{"compound": "La₂Ir₂RhHg", "space_group": "C2/m, no. 12", "method": "r2SCAN+SOC", "remark": "doubtful: it includes the strain energy of another functional's geometry", "formation energy referenced to the R3̄m phases of La₂Rh₃Hg and La₂Ir₃Hg [meV/atom]": -1.674}